First-principles data

NiFe₃Mn₃ in R3m, rhombohedral by PBEsol (remark: doubtful) -> density of electronic states g(E) within roughly 0.4 eV on either side of the Fermi level 1.204 states/eV per atom, spin polarization near the Fermi level 14.64 %, highest spin magnetic moment among all atomic sites 2.297 μB
CuCa₂O₃ in Immm, orthorhombic by LDA -> density of electronic states g(E) within roughly 0.4 eV on either side of the Fermi level 0.124 states/eV per atom
MoTi₂Ge₂Si₄ in C222, orthorhombic by r²SCAN -> density of electronic states g(E) within roughly 0.4 eV on either side of the Fermi level 0.304 states/eV per atom
CoFeMn₂ in Pmm2, orthorhombic, Cu dopant on a Fe site, on 1 of 8 sublattice sites by PBEsol -> density of electronic states g(E) within roughly 0.4 eV on either side of the Fermi level 1.193 states/eV per atom
Sc2PdPt8Bi in I4/mmm, middle pair by PBEsol -> density of electronic states g(E) within roughly 0.4 eV on either side of the Fermi level 0.512 states/eV per atom, pair interaction energy (negative = attractive) 0.008 eV
Al₃Cu₂ in P3̄m1, trigonal by PBEsol+SOC -> density of electronic states g(E) within roughly 0.4 eV on either side of the Fermi level 0.270 states/eV per atom
Sn₂BaGe₂ in I4/mmm, tetragonal, Cs dopant on a Ba site, on 1 of 5 sublattice sites by optB88-vdW -> density of electronic states g(E) within roughly 0.4 eV on either side of the Fermi level 0.385 states/eV per atom
ScCoCuSn in F-43m, neutral Co vacancy, 32-atom cell by r²SCAN -> density of electronic states g(E) within roughly 0.4 eV on either side of the Fermi level 0.672 states/eV per atom
TaMn2Si in Fm-3m, neutral Si vacancy, 32-atom cell by PBEsol -> density of electronic states g(E) within roughly 0.4 eV on either side of the Fermi level 0.828 states/eV per atom, spin polarization near the Fermi level -57.51 %, net spin magnetic moment per cell 11.75 μB, highest spin magnetic moment among all atomic sites 1.028 μB
LaMg₂Ca in Fm3̄m, cubic, neutral Mg-on-Ca antisite, 32-atom simulation cell by MS0 -> density of electronic states g(E) within roughly 0.4 eV on either side of the Fermi level 0.782 states/eV per atom
Ir₁₁PdTa₄ in P4/mmm, tetragonal, dopant pair: middle by HSE06 -> density of electronic states g(E) within roughly 0.4 eV on either side of the Fermi level 0.275 states/eV per atom
Co₂LaSiN in Cmcm, orthorhombic by HSE06 -> density of electronic states g(E) within roughly 0.4 eV on either side of the Fermi level 0.266 states/eV per atom, spin polarization near the Fermi level 5.63 %, highest spin magnetic moment among all atomic sites 1.891 μB
Sn2Si4CGe5 in R3 by HSE06 -> density of electronic states g(E) within roughly 0.4 eV on either side of the Fermi level 0.043 states/eV per atom
Cu₂Ca₃O₅ in Immm, orthorhombic, F dopant on an O site (site 3 of 3), 20% F substitution by LAK -> density of electronic states g(E) within roughly 0.4 eV on either side of the Fermi level 0.167 states/eV per atom
Pd₂WNbSi₂ in P2₁/m, monoclinic, Pt dopant on a Pd site (site 1 of 2), on 1 of 8 sublattice sites by HSE06 -> density of electronic states g(E) within roughly 0.4 eV on either side of the Fermi level 0.340 states/eV per atom
Al₁₂Ga₃Zn in P4/mmm, tetragonal, In dopant on an Al site (site 3 of 5), on 1 of 24 sublattice sites by HSE06 -> density of electronic states g(E) within roughly 0.4 eV on either side of the Fermi level 0.323 states/eV per atom